DFT results

BaGe2Sb2 (No. 12) was studied in SevenNet-0 (machine-learned potential), where its cell volume per atom equals 32 Å³ per atom.